With DFT-r2SCAN, we obtain for ruthenium at the Σ13 (510)[001] symmetric tilt boundary of body-centered cubic Mo (1 solute atom per 0.76 nm²) (remark: not checked against measurements) an E_seg^FS (substitutional site in bulk Mo → as-cleaved surface site, negative = bound) of -1.11 eV.